Computed values

gaseous Ru(acac)(CO), name: (acetylacetonato)(carbonyl)ruthenium by binary-encounter-Bethe (BEB) theory on G0W0 levels//ωB97X-D3(BJ) (remark: not checked against measurements) => Maxwellian electron-impact ionization rate coefficient at Te = 2 eV 1.2e-15 m³/s, Maxwellian electron-impact ionization rate coefficient at Te = 3 eV 7.6e-15 m³/s, Maxwellian electron-impact ionization rate coefficient at Te = 5 eV 4e-14 m³/s, Maxwellian electron-impact ionization rate coefficient at Te = 10 eV 1.9e-13 m³/s
near-interface Si dangling bond (N3 backbonds) + SH, Si3N4 on polar GaN, Si3N4/GaN interface #2 (N-polar, (000-1)), 1.0 Å on the amorphous Si3N4 side by TASK (remark: one site in one model; a metastable level in HSE06; a lower structure may be missing; the passivant also bonds to other atoms; the passivant doesn't stay bonded at the defect; the defect moves or rebonds away from this site; a nearby site is lower; a lower state of another sort isn't counted; the same calculation in HSE06 missed its lab check) => ε(+2/+1) − E_VBM, GaN 3.01 eV
a CuInP2S6-type monolayer of CuInP2Se6, at +2% biaxial strain, relaxed from a polar start, dipole pointing up by HSE06 on r²SCAN+rVV10 geometries (remark: not checked against measurements) => 2D polarization Pz (+z upward, normal to the layers) 3.33 pC/m, electrostatic potential jump across the slab, top minus bottom vacuum 0.376 V
amorphous SiO2 with 4.1 Si-CH3 per nm², one impact of a neutral 25 eV H atom, incident along the normal, aimed at a point 0.1 Å from the highest Si atom, on a line that passes 1.28 Å from H 1.7 Å above the top and 1.40 Å from C 0.8 Å above the top, slab at 0 K, depths below the host's highest atom, negative above it by r²SCAN molecular dynamics (remark: the pseudopotentials make the closest collision's repulsion too low; one trajectory, not a mean; a learned potential made the glass) => distance from the impinging particle to its closest neighbor after 0.1 fs of simulation time 2.84 angstrom, distance from the impinging particle to its closest neighbor after 1 fs of simulation time 2.30 angstrom, distance from the impinging particle to its closest neighbor after 2 fs of simulation time 1.81 angstrom, distance from the impinging particle to its closest neighbor after 2.9 fs of simulation time 1.44 angstrom, distance from the impinging particle to its closest neighbor after 3.8 fs of simulation time 1.29 angstrom, distance from the impinging particle to its closest neighbor after 4.7 fs of simulation time 1.46 angstrom
amorphous phase of LaAlO3, reaction La-O + H2 → La-H + H-O of one molecule with one La-O bond, attack at La in 6-fold O coordination, breaking a typical 2.68 Å bond to O, which has 1 Al and 3 La nearest neighbors and bond angles of 92°, 100° and 141° with that bond by r²SCAN+rVV10 (remark: a learned potential made the glass; other bonds change too) => zero-point contribution to the precursor-state energy (referenced to the gas-phase molecule and pristine glass) 0.20 eV
C substituting for O near the a-HfO2/a-InGa3Zn2O8 interface, a-InGa3Zn2O8 side of interface 2, d = 6.8 Å by DFT-r2SCAN (remark: one site in one model; one charge is only metastable; the glass itself may hold the carrier; the defect moves or rebonds away from this site; includes a wider rearrangement of the stack; an unsure charge correction; its depth differs with its charge; the same calculation in HSE06 missed its lab check) => thermodynamic transition level ε(+6/+4) relative to the valence band maximum of amorphous InGa3Zn2O8 2.41 eV
a-InZnO (In:Zn = 1:1), O atom (bonded to 2 In and 2 Zn; 3.90 Å from the defect) at interstitial H (charge +1; as a hydroxyl; nearest metals Zn at 2.5 Å, Zn at 2.5 Å, In at 2.6 Å, Zn at 2.9 Å and Zn at 2.9 Å) by HSE06 on r²SCAN geometries (remark: such values missed their lab check; a learned potential made the glass) => C_Q (e²qQ/h) of ¹⁷O -1.53 MHz
the reaction AlCl* + H* → Al* + HCl* on Rh(100) by r²SCAN+rVV10//rev-vdW-DF2 (remark: the same calculation in rev-vdW-DF2 missed its lab check; freeing the products takes more than this barrier; only an estimate, as no saddle converged; a reactant or product has no intact minimum) => barrier height from the separately adsorbed reactants 2.04 eV
bixbyite Y2O3, (Ca_{Y}–Hf_{Y}) defect complex, charge +1, spin 1/2, on the Y site with 6 O at a mean 2.28 Å and the Y site with 6 O at a mean 2.28 Å, about C1 symmetry, nucleus: Ca with 6 O at 2.34 to 2.51 Å, part of the defect, 2.51 Å from the atom with the most spin by PBEsol on HSE06 geometries => ⁴³Ca quadrupolar coupling constant CQ -4.51 MHz, integrated spin magnetization in the atom's Voronoi volume -0.001 electrons
reaction Ni(tmeda)Cl2* + Al(N(CH3)2)2* → Ni(tmeda)Cl* + Al(N(CH3)2)2Cl* on Al-terminated Ni2Al3(10-11), tmeda: tetramethylethylenediamine by optB88-vdW//rev-vdW-DF2 (remark: this method puts whole depositions too far uphill) => reaction energy for separately adsorbed reactants and products -1.03 eV
amorphous In-Ga-Zn oxide (In:Ga:Zn = 3:2:1), H atom (neighbours Zn at 1.67 Å (which has 3 O), In at 2.02 Å (5 O); nearest O at 2.49 and 2.65 Å) at an O vacancy with one H 2.4 Å away (charge -1; as H on metal; the missing O was bonded to 1 In, 1 Ga and 2 Zn; the metals nearest to the vacant site are In at 1.7 Å, In at 1.9 Å, Ga at 2.5 Å, In at 2.5 Å and In at 3.4 Å) by HSE06 on r²SCAN geometries (remark: such values missed their lab check, which had only other elements; a learned potential made the glass; it may ionize in a larger cell; metals trap two of the electrons, and in HSE06 such forms are almost never as stable as charge +1) => C_Q (e²qQ/h) of ²H 0.054 MHz, electric field gradient asymmetry parameter 0.30
gas-phase silylation Ni(Me-amd)2 + SiH4 → Ni(Me-amd)(SiH3) + HMe-amd, HMe-amd: N,N'-dimethylacetamidine, Me-amd: N,N'-dimethylacetamidinate by ωB97M-V//ωB97X-D3(BJ) => Eckart tunneling coefficient at the highest-lying TS of the triplet channel at 100 °C 1, Eckart tunneling coefficient at the highest-lying TS of the triplet channel at 200 °C 1, Eckart tunneling coefficient at the highest-lying TS of the triplet channel at 300 °C 1, Eckart tunneling coefficient at the highest-lying TS of the triplet channel at 400 °C 1